Computed values

| compound | space group | system | functional | remark | result |
|---|---|---|---|---|---|
| monoclinic ordered Ga0.125Al0.875N | Cm | vanadium on the aluminum site, an ordered alloy, on the 4b site with 4 N neighbours at a mean 1.89 Å, in the growth that favours it most, with chemical potentials relative to the elements of -1.41 eV for V and -1.96 eV for Al | r2SCAN with HSE06 band edges | not checked against measurements | formation energy with Fermi level at valence band top (charge +2) -2.74 eV; formation energy with Fermi level at valence band top (charge +1) -1.04 eV; formation energy with Fermi level at valence band top (charge 0) 1.52 eV; formation energy with Fermi level at valence band top (charge -1) 6.30 eV; formation energy with Fermi level at valence band top (charge -2) 11.98 eV; formation energy with Fermi level in mid gap 1.52 eV |
| β-Si3N4(0001) with 6.0 Si-H and 6.0 NH per nm² | - | O atom (bonded to Si of the surface; accepting an H bond from N) of reacted O3 (split into OH (with H from the slab, on Si), O (on Si) and O (on N)), coverage 0.67 per nm² | PBEsol ΔSCF on r2SCAN+rVV10 geometries | its lab check passed, but had no case like this; other products may be lower; less sure, as electrons probably drifted into a level that the hole pulls down | core-level O 1s binding energy (from the vacuum level of the adsorbate-free surface, calibrated to one measured line) 533.51 eV |